Calculated properties

wurtzite Al0.83Sc0.17N alloyed with Y at 12.5% of the cation sites (zero stress, one Al34Sc8Y6N48 special quasirandom structure (SQS), single-domain) was studied in DFT-HSE06 (remark: not checked against measurements), where its elastic constant C11 equals 294 GPa, its elastic constant C12 equals 146 GPa, its elastic constant C13 equals 127 GPa, its elastic constant C33 equals 228 GPa and its elastic constant C44 equals 98 GPa.
A Ga atom (bonded to 4 O at 1.82 to 1.86 Å) in low-density a-InGaZnO4 (ρ = 5.53 g/cm³) (defect-free quenched configuration #1) was studied in LAK on r²SCAN geometries (remark: such values missed their lab check; a learned potential made the glass), where its quadrupole coupling C_Q of ⁷¹Ga equals 12.1 MHz.
Within scalar-relativistic Hartree-Fock, an isolated pair of neutral Y and Ag atoms (lowest electronic state found, relative to the separate atoms) (remark: not checked against measurements) is found to have an interaction energy (2.2 Å apart) of 1.982 eV and an interaction energy (2.4 Å apart) of 0.725 eV.
Within RPBE//rev-vdW-DF2, Si3H8 adsorbed on Si-terminated PtSi(011) (axes b < a < c) (remark: the same calculation in rev-vdW-DF2 missed its lab check) is found to have an adsorption energy (negative if bound) of 0.30 eV and a formation energy (against SiH4(g) and H2(g)) of 0.50 eV.
an isolated pair of neutral Co and Re atoms (lowest electronic state found, spin-unrestricted) was studied in scalar-relativistic PBE0 (remark: unlike r2SCAN's), where its net number of unpaired spins (1.5 Å apart) equals 2 and its net number of unpaired spins (1.8 Å apart) equals 6.
Within DFT-r2SCAN, an O atom (bonded to 2 In and 1 Zn; 3.95 Å from the defect) at interstitial H (charge +1; as a hydroxyl; nearest metals In at 2.5 Å, In at 2.7 Å, In at 2.8 Å, Zn at 2.8 Å and In at 2.9 Å) in amorphous In-Ga-Zn-O (In:Ga:Zn = 2:1:2) (remark: such values missed their lab check; a learned potential made the glass; includes a lasting rearrangement of the glass; the sign means little, as η is near 1) is found to have a quadrupole coupling C_Q of ¹⁷O of -5.64 MHz and a field-gradient asymmetry η of 0.90.
polar orthorhombic (Pca21) HfO2 with Zr on 50% of the cation sites, with the dopants filling adjacent cation planes in turn, normal to the polar phase's a axis (stress-free, Hf16Zr16O64 cell, uniform polarization reversal with the polar and spacer layers swapping roles) was studied in DFT (LDA) (remark: not checked against measurements), where its energy of the reversed state relative to the start, with the dopants left in place equals 0.0 meV per formula unit and its spontaneous polarization (half the charge switched along c) equals 56.8 μC/cm².
Within r²SCAN+rVV10//rev-vdW-DF2, the elementary step BI2* + * → BI* + I* on Cu(111) (remark: not checked against measurements) is found to have a reaction energy (each species adsorbed separately) of -0.71 eV.
Al self-diffusion in bulk fcc Al was studied in DFT-r2SCAN (remark: this method missed its lab check), where its activation energy including any defect formation equals 1.52 eV.
Within DFT-r2SCAN, Rh on Ag's site at the coherent twin boundary on (111) in Ag in Fm-3m is found to have a Bader charge of Rh (on the site nearest the fault plane) of -0.24 e, a distance from Rh to its nearest atom (on the site nearest the fault plane) of 2.87 Å, a Bader charge of Rh (far from the fault) of -0.24 e, a distance from Rh to its nearest atom (far from the fault) of 2.866 Å and a relaxation volume (far from the fault) of -4.7 Å³.
Within HSE06 on r²SCAN geometries, a Zn atom (bonded to 4 O at 1.91 to 2.09 Å) in amorphous In-Ga-Zn-O (In:Ga:Zn = 1:1:2) (defect-free quenched configuration #3) (remark: such values missed their lab check; a learned potential made the glass) is found to have a quadrupole coupling C_Q of ⁶⁷Zn of -23.4 MHz.
An O atom (bonded to 3 In; 1.92 Å from the defect) at interstitial H (charge -1; as a hydroxyl; nearest metals In at 2.7 Å, In at 2.8 Å, In at 2.9 Å, In at 3.0 Å and In at 3.1 Å) in amorphous In2O3 was studied in DFT-r2SCAN (remark: not checked against measurements; a learned potential made the glass; it may ionize in a larger cell; metals trap two of the electrons, and in HSE06 such forms are almost never as stable as charge +1; without the cell's charged background, about 0.2 eV higher per unit of positive charge; with the core hole its sign may differ), where its initial-state O 1s binding-energy shift (relative to its element's mean in the defect-free film) equals -0.24 eV and its initial-state O 1s binding-energy shift (relative to the same atom without the defect) equals 0.16 eV.